| Compound | Space group | System | lab value | Theory | Remark | Result |
|---|---|---|---|---|---|---|
| orthorhombic gadolinium chromite | - | - | - | EV93 | not the ground state | max. atomic spin moment ms 6.776 Bohr magnetons |
| rhombohedral BiCsSSe | R3m, rhombohedral | - | - | TASK | - | CBM effective mass 0.28 m0 |
| NiSTe | - | neutral Ni vacancy in a sheet, 36-atom supercell, referenced to the pure elements | - | PET-OMat-S (machine-learned potential) | - | E_form 1.0 eV |
| monoclinic Cd2PbSe4Zn (010) surface | Cm, monoclinic | 8.5 Å thin film | - | N12 | - | electron affinity 3.6 eV |
| LaAu9Zn3 | P-1 | - | - | PBEsol | - | density of states N(E) averaged over approximately EF ± 0.4 eV 0.352 states/eV per atom |
| TiSiO4 | I41md | - | - | r²SCAN | - | density ρ 4.254 g/cc; average nearest-neighbor distance 1.788 Å; cell length a 6.183 Å; unit-cell edge length c 5.715 Å; average bond length from Ti to its 6 closest atoms 1.943 Å; average bond length from Si to its 6 closest atoms 1.810 Å |
| rhombohedral Ni3Pd (10-10) surface | R-3m, rhombohedral | 5.9 Å thin film | - | PBEsol | - | γ_surf 2.2 J m⁻² |
| monoclinic scandium(III) sulfide | C2/c, monoclinic | neutral O at an interstitial site, 30-site supercell, μ_Sc at the Sc-rich limit | - | WC | doubtful: it includes the strain energy of another functional's geometry | E_form -1.3 eV |
| tetragonal CuTiW | P4/nmm, tetragonal | - | - | EAM (force field) | - | cell volume per atom 15 Å3/atom |
| Cr8Sn | I4/mmm | - | - | r²SCAN | - | cell volume per atom 12 Å3/atom |
| rhombohedral AsTe2Tl | R3m, rhombohedral | - | AsTe2Tl (amorphous): optical gap = 0.62 eV (300 K) | r2SCAN+rVV10 | - | theoretical band-gap energy 0.3 eV |
| tetragonal MoNb5W4 (101) surface | P4/mmm, tetragonal | 9.4 Å thin film | - | SevenNet-0 (machine-learned potential) | - | γ_surf 3.5 J m⁻² |
| wurtzite zinc oxide | P63mc, hexagonal | Pd substitutional on Zn, 1 out of 18 | - | PBEsol+DMFT | - | largest lasting magnetic moment of any d shell in the paramagnetic regime 1.735 Bohr magnetons; maximum equal-time d-shell moment 1.800 Bohr magnetons |
| orthorhombic AgAu7In6Sn2 | Pmm2, orthorhombic | - | - | r²SCAN | - | cell length a 3.765 Å; b 8.585 Å; unit-cell edge length c 10.55 Å |
| hexagonal lithium peroxide | P63/mmc, hexagonal | Ta substitutional on Li (site 2 of 2), 1 out of 16 | - | SCAN+rVV10 | - | max. atomic spin moment ms 0.362 Bohr magnetons |
| triclinic I2S2Zr | P-1, triclinic | nanosheet, 1L | - | HISS | - | IP 7.1 eV |
| cubic AuCaLaZn (110) surface | F-43m, cubic | 5.2 Å thin film | - | r²SCAN | - | theoretical band-gap energy 0.0 eV |
| TiNiAl5 | Cm | - | - | rev-vdW-DF2 | - | density of states N(E) averaged over approximately EF ± 0.4 eV 0.533 states/eV per atom |
| monoclinic K2Li2O4Pb | C2/m, monoclinic | neutral F at an interstitial site, supercell of 27 atoms | - | LDA | - | net μ_spin per cell 1 Bohr magnetons; max. atomic spin moment ms 0.514 Bohr magnetons |
| InGa3Al4As8 | Pm | neutral As-on-Ga antisite (site 1 of 3), 32-atom cell, from the pure elements | - | PET-OMat-S (machine-learned potential) | - | E_form 1.7 eV |
| monoclinic As3Mo2 (100) surface | P21/m, monoclinic | 12.0 Å thin film | - | PBEsol | - | density of states N(E) averaged over approximately EF ± 0.2 eV 0.382 states/eV per atom |
| tetragonal Co7Fe4Pt3 | P4mm, tetragonal | - | - | PBEsol+DMFT | - | largest lasting magnetic moment of any d shell in the paramagnetic regime 2.339 Bohr magnetons; maximum equal-time d-shell moment 2.638 Bohr magnetons |
| 2H delafossite silver aluminate (10-10) surface | - | 10.0 Å thin film | - | r²SCAN | - | theoretical Eg^dir 2.396 eV |
| monoclinic AsI5Pb4 (100) surface | C2/m, monoclinic | 9.6 Å thin film | - | LDA | - | γ_surf 0.1 J m⁻² |
| InGaAsSb | Pmn21 | Pb substituting for Ga, 1 in 8 | - | rVV10 | doubtful: it includes the strain energy of another functional's geometry | substitution energy 1.0 eV |
| rhombohedral AuPd2V (11-20) surface | R3m, rhombohedral | 4.1 Å thin film | - | HSE06 | doubtful | density of states N(E) averaged over approximately EF ± 0.2 eV 0.543 states/eV per atom |
| tetragonal CoGe2IrMn2Ti2 | P-4m2, tetragonal | Fe substitutional on Co, 1 out of 4 | - | BEEF-vdW | doubtful: it includes the strain energy of another functional's geometry | substitution energy 0.1 eV |
| tetragonal Ga2PtZr2 | P4/mbm, tetragonal | neutral Zr on the Ga site, supercell of 30 atoms | - | PBEsol | - | density of states N(E) averaged over approximately EF ± 0.4 eV 0.507 states/eV per atom |
| tetragonal Nb14WZn | P4/mmm, tetragonal | neutral Zn on the Nb site (site 2 of 5), supercell of 32 atoms | - | r²SCAN | - | mean radial shift ⟨Δr⟩ of the defect's first neighbours (negative if inward) -0.040 Å; maximum displacement of a host atom from its unrelaxed position 0.176 Å |
| rhombohedral IKO3 | - | - | IKO3 (P1): formation enthalpy = -501.4 kJ/mol (298 K) | MACE-MPA-0 (machine-learned potential) | - | ΔEf -1.2 eV/atom |
| Ti5P3 | P63/mcm | neutral P vacancy, 32-atom cell | - | HSEsol | - | density of states N(E) averaged over approximately EF ± 0.4 eV 0.574 states/eV per atom |
| HfZr3Re8 | P3m1 | - | - | r²SCAN | - | density of states N(E) averaged over approximately EF ± 0.4 eV 0.842 states/eV per atom; enthalpy of mixing ΔH_mix from the P63/mmc end members HfRe2 and ZrRe2 0.289 meV atom⁻¹ |